DFT-r2SCAN predicts that KSbO3 (R-3) has a calculated density of 4.50 g cm⁻³, a signed distance to the hull of all other phases (positive above) of 6 meV atom⁻¹ and an atomisation energy per atom of 4.16 eV atom⁻¹.

DFT-r2SCAN gives monoclinic Ba5Te3I3 (#12) a calculated density of 4.65 g cm⁻³, a signed distance to the hull of all other phases (positive above) of 67 meV atom⁻¹, an atomisation energy per atom of 3.85 eV atom⁻¹ and a total density of states (TDOS) at EF of 0.31 per eV per atom.

DFT-r2SCAN predicts that Fe5Ge2 (C2/m) has a calculated density of 8.06 g cm⁻³, a signed distance to the hull of all other phases (positive above) of 59 meV atom⁻¹, an atomisation energy per atom of 4.45 eV atom⁻¹ and a total density of states (TDOS) at EF of 0.52 per eV per atom.

DFT-r2SCAN gives YTa3O9 (P21/m) a calculated density of 8.01 g cm⁻³, a signed distance to the hull of all other phases (positive above) of 1 meV atom⁻¹ and an atomisation energy per atom of 7.43 eV atom⁻¹.

DFT-r2SCAN gives monoclinic ZrPbO4 (#13) a calculated density of 7.62 g cm⁻³, a signed distance to the hull of all other phases (positive above) of 35 meV atom⁻¹ and an atomisation energy per atom of 5.60 eV atom⁻¹.

r2SCAN+rVV10 predicts that Cd4Te3Se (P-43m) has a calculated density of 5.74 g cm⁻³, a signed distance to the hull of all other phases (positive above) of 11 meV atom⁻¹ and an atomisation energy per atom of 2.50 eV atom⁻¹.

DFT-r2SCAN predicts that Ti2Be2Ga (Cmmm) has a calculated density of 4.74 g cm⁻³, a signed distance to the hull of all other phases (positive above) of 7 meV atom⁻¹, an atomisation energy per atom of 4.33 eV atom⁻¹ and a total density of states (TDOS) at EF of 0.39 per eV per atom.

DFT-r2SCAN gives cubic ordered Mg0.25Hg0.75Se (#215) a calculated density of 6.82 g cm⁻³, a signed distance to the hull of all other phases (positive above) of 18 meV atom⁻¹ and an atomisation energy per atom of 2.20 eV atom⁻¹.

r2SCAN+rVV10 predicts that cubic BiLa3O (#221) has a calculated density of 8.29 g cm⁻³, a signed distance to the hull of all other phases (positive above) of 99 meV atom⁻¹, an atomisation energy per atom of 5.33 eV atom⁻¹ and a total density of states (TDOS) at EF of 1.01 per eV per atom.

r2SCAN+U gives orthorhombic HgCuCa14O16 (#47) a calculated density of 4.13 g cm⁻³ and a signed distance to the hull of all other phases (positive above) of 37 meV atom⁻¹.

DFT-r2SCAN predicts that tetragonal Hf5ScSi4 (#83) has a calculated density of 9.65 g cm⁻³, a signed distance to the hull of all other phases (positive above) of 26 meV atom⁻¹, an atomisation energy per atom of 6.30 eV atom⁻¹ and a total density of states (TDOS) at EF of 0.61 per eV per atom.

DFT-r2SCAN gives tetragonal PdRb3O2 (#92) a calculated density of 4.39 g cm⁻³, a signed distance to the hull of all other phases (positive above) of 8 meV atom⁻¹ and an atomisation energy per atom of 2.99 eV atom⁻¹.

DFT-r2SCAN gives HfRh (Pm-3m) a calculated density of 13.63 g cm⁻³, a signed distance to the hull of all other phases (positive above) of 71 meV atom⁻¹, an atomisation energy per atom of 6.82 eV atom⁻¹ and a total density of states (TDOS) at EF of 0.86 per eV per atom.

r2SCAN+rVV10 gives hexagonal Bi3Sr5N (#193) a calculated density of 6.22 g cm⁻³, a signed distance to the hull of all other phases (positive above) of 64 meV atom⁻¹, an atomisation energy per atom of 3.48 eV atom⁻¹ and a total density of states (TDOS) at EF of 0.36 per eV per atom.

r2SCAN+rVV10 gives cubic InBiBa2O6 (#225) a calculated density of 7.70 g cm⁻³, a signed distance to the hull of all other phases (positive above) of -34 meV atom⁻¹ and an atomisation energy per atom of 4.89 eV atom⁻¹.

r2SCAN+rVV10 gives orthorhombic AlCdSbSe (#24) a calculated density of 4.94 g cm⁻³, a signed distance to the hull of all other phases (positive above) of 40 meV atom⁻¹ and an atomisation energy per atom of 3.12 eV atom⁻¹.